First-principles data

An O atom (neighbours Ga at 1.84 Å (which has 4 O), In at 2.10 Å (5 O), In at 2.13 Å (6 O)) in a-InGaZnO4 (cooling rate 270 K/ps) (defect-free, quenched sample 8, 1 eV broadening, energy scale calibrated to ZnO's measured peak) was studied in r2SCAN with a full core hole (remark: such values missed their lab check; a learned potential made the glass), where its O K-edge absorption onset at a cross section of 0.25 Mb equals 531.73 eV, its E_centroid (O K-edge XAS, 528–548 eV) equals 538.53 eV, its photon energy of the 1st of 3 absorption maxima at the oxygen K edge equals 533.5 eV, its O K-edge NEXAFS peak energy (2nd peak out of 3) equals 536.4 eV and its energy of the 3rd of 3 peaks in the O K-edge XAS spectrum equals 540.1 eV. [Mn(C6H4O2)(H2O)4] = [Mn(C6H4O2)(OH)(H2O)2]⁻ + H2O + H⁺ in water (ligand, in any protonation state: catecholate) was studied in LC-ωPBE-D3(BJ)/SMD//B3LYP-D4 with no outer waters and a literature proton hydration energy (remark: the same calculation in ωB97M-V/SMD missed its lab check; the method's mean absolute error on like measurements is 4.1 log units), where its pKa value at 25 °C equals 13.4.